DFT results

1. hexagonal Al6 Cu1 Ge2 (P-62m): OFR2 E<sub>form</sub> 0.03 eV/atom
2. hexagonal B4 Ta1 Y1 (P6/mmm): DFT (r2SCAN) E<sub>form</sub> -0.79 eV/atom
3. trigonal Ge1 Si5 (P3m1): PET-MAD-S 1.6 (machine-learned potential) E<sub>form</sub> 0.00 eV/atom
4. AgNCO (Cmcm): rSCAN (remark: doubtful: it includes the strain energy of another functional's geometry) E<sub>form</sub> 0.33 eV/atom
5. MgZnSSe (Pmm2): DFT (LDA) E<sub>form</sub> -1.05 eV/atom
6. BaLaAuS3 (Cmcm): r²SCAN+SOC (remark: doubtful: it includes the strain energy of another functional's geometry) E<sub>form</sub> -1.90 eV/atom
7. orthorhombic Sc1 Te3 Tl1 (Cmc2<sub>1</sub>): rVV10 E<sub>form</sub> -0.57 eV/atom
8. orthorhombic ordered Ta<sub>1.5</sub>Nb<sub>0.5</sub>W (Cmm2): MACE-MPA-0 (machine-learned potential) E<sub>form</sub> -0.02 eV/atom